Within r²SCAN, a (110)-oriented surface of MgPd2In3 (Cmcm) is found to have a surface formation energy of 0.93 J m⁻².

A (110)-oriented surface of MgZnSi2P4 (I-4) was studied in r²SCAN, where its surface formation energy equals 0.91 J m⁻².